DFT results

TPSS predicts that a neutral native O interstitial in SnSi₃O₈ in Cmmm (periodic cell with 24 atoms) has a theoretical largest eigenvalue gap in the neighborhood of the Fermi level of 3.813 eV and a theoretical HOMO-LUMO gap of 3.813 eV.
rVV10 predicts that a two-dimensional (2D) nanosheet of Bi₄Sb₂Te₉ in C2/m (2L) has a VBM depth below vacuum of 5.15 eV.